DFT results

Calculations on As_Pb (9-fold site) in orthorhombic Pb3Sr5F [#69] (1 out of 12) with DFT-HSE06 yield a substitution energy E_sub of -1.4 eV.

With PET-OMat-S (machine-learned potential), we obtain for Te_S in monoclinic Hg2CdSSe2 [#8] (1 out of 6) a substitution energy E_sub of 0.3 eV.